Q: What does HSE give for hexagonal Eu2NiCuAs2 (P-6m2)?
A: The electronic density of states near the Fermi level (within about 0.2 eV) is 0.269 states/eV per atom, the electron spin polarization in an energy window around EF is 29.35 % and the largest local spin magnetic moment μ_spin is 6.941 μ_B.

Task: estimate the GGA-PBEsol result for rhombohedral Ag6Pd (R-3).
Answer: elastic constant C33 205.5 GPa, elastic constant C44 32.94 GPa, Poisson's ratio (Voigt–Reuss–Hill average) 0.364, longitudinal acoustic velocity (polycrystalline average) 4.063 km s⁻¹, vt (polycrystal) 1.880 km s⁻¹ and Debye temperature (elastic) 248.7 K

Q: What does GGA-PBEsol give for Hf2CS MAX phase (P63/mmc)?
A: The electronic density of states near the Fermi level (within about 0.2 eV) is 0.173 states/eV per atom, the arithmetic mean of the Voigt and Reuss shear moduli is 137.5 GPa, the VRH Young's modulus is 333.9 GPa, the elastic constant C11 is 350.0 GPa, the elastic constant C12 is 98.18 GPa and the elastic constant C13 is 124.7 GPa.

Task: estimate the r²SCAN result for tetragonal La2Cu3Sn6 (I4mm).
Answer: E_form -0.43 eV/atom

Q: What does PBEsol+SOC give for inverse Heusler Mn2CoGe (F-43m) (-2.25% biaxial strain in the (001) plane)?
A: The computed energy gap is 0.00 eV.

Q: What does PET-OMat-S (machine-learned potential) give for trigonal Sr3ZnSb2O9 (P-3m1)?
A: The frequency of the lowest Γ-point optical mode (negative values denote imaginary frequencies) is -116.3 cm-1.

Task: estimate the HSE result for tetragonal Nb5W (P4/mmm).
Answer: computed energy gap 0.00 eV

Q: What does WC give for trigonal MgMnBr6 (P312)?
A: The me* is 1.26 m₀.

Q: What does r²SCAN give for RhSnTe (P21/c) (-1.5% biaxial strain in the (010) plane)?
A: The strain energy is 6.806 meV/atom and the mean in-plane stress (negative in compression) is -3.214 GPa.

Task: estimate the AM05 result for tetragonal B4NPAs2 (P-4m2).
Answer: volume per atom 11.0 Å^3/atom

Task: estimate the AM05 result for tetragonal YFe2GeP (I4mm) (uniaxial strain ∥ [110]: +2.4%).
Answer: electronic density of states near the Fermi level (within about 0.2 eV) 0.539 states/eV per atom

Task: estimate the HSE result for rhombohedral LiBaPb3B3N6 (R-3m).
Answer: crystal density 6.760 g/cm3, average nearest-neighbor distance ⟨dNN⟩ 1.817 Å, length of lattice vector a 10.57 Å, cell length c 6.716 Å and Pb-site bond length averaged over the 6 nearest neighbours 2.707 Å

Task: estimate the GGA-PBEsol result for tetragonal RaAgSF (P4/nmm) (uniaxial strain ∥ [001]: +3%).
Answer: me* 0.25 m₀

Task: estimate the revTPSS result for cubic niobium diarsenide (Pa-3).
Answer: electronic density of states near the Fermi level (within about 0.4 eV) 1.268 states/eV per atom

Q: What does HSE12s give for TeP2O6F2 (P-3) (+2% biaxial strain in the (0001) plane)?
A: The computed direct band gap is 5.082 eV.

Task: estimate the PET-MAD-S 1.6 (machine-learned potential) result for rhombohedral TaV2N3 (R32).
Answer: arithmetic mean of the Voigt and Reuss shear moduli 244.3 GPa, VRH Young's modulus 575.5 GPa, elastic constant C11 609.9 GPa, elastic constant C12 154.9 GPa, elastic constant C13 89.76 GPa and elastic constant C33 798.3 GPa